First-principles data

Crystal; Case; Functional; Remark; Change in adsorption energy from the clean surface (positive if weaker) [eV]
CHOH on Cl/Mo(110) at an Cl precoverage of 8.9 atoms/nm²; 1.12 nm² cell; r2SCAN+rVV10//rev-vdW-DF2; "the same calculation in rev-vdW-DF2 missed its lab check on clean surfaces; an adsorbed state may be short-lived"; 1.19
CH3CH2OH coadsorbed with EtCp on Ru(0001) (EtCp preadsorbed at 1.9 nm⁻²); 1.59 nm² cell; r2SCAN+rVV10//rev-vdW-DF2; "the same calculation in rev-vdW-DF2 missed its lab check on clean surfaces; the clean surface's cell may differ in width; it binds differently on the clean surface"; 0.18